When CoAu2Sn6 (P21/c, monoclinic) is calculated with r²SCAN, the per-atom electron population of the occupied Co(3d) states is 8.0, the centre of gravity of the occupied Co 3d states with respect to the Fermi energy is -1.80 eV, the per-atom electron population of the occupied Au(5d) states is 9.6, the centre of gravity of the occupied Au 5d states with respect to the Fermi energy is -5.15 eV, the per-atom electron population of the occupied Sn(5s) states is 1.6 and the centre of gravity of the occupied Sn 5s states with respect to the Fermi energy is -7.05 eV.